Computed values

Compound; Space group; Method; Result
Sr3Ca2Bi3; P63/mcm; r²SCAN+rVV10; "partial DOS of Sr 4d states at E_F per eV and Sr atom 0.050; partial DOS of Ca 3d states at E_F per eV and Ca atom 0.005; partial DOS of Bi 6s states at E_F per eV and Bi atom 0.001; partial DOS of Bi 6p states at E_F per eV and Bi atom 0.017"
strontium rhodium iridium antimonide Sr2RhIr3Sb4; #115; r2SCAN meta-GGA; "rhodium 4d occupation number per atom 8.6; occupied Rh 4d band center relative to the Fermi level -2.58 eV; iridium 5d occupation number per atom 8.3; occupied Ir 5d band center relative to the Fermi level -2.85 eV; antimony 5s occupation number per atom 1.6; occupied Sb 5s band center relative to the Fermi level -10.30 eV"